Er2O2Se(01-11) (P-3m1)/InSe(0001) (R3m) junction
functional: r2SCAN+rVV10
work of separation: 0.350 J/m2
shortest nearest-neighbor distance across the interface: 3.11 Å
interfacial dipole shift: 0.179 eV